PBE+D3(BJ) gives ZnO (zinc monoxide) an energy relative to the zinc blende structure of -14.47 meV/atom.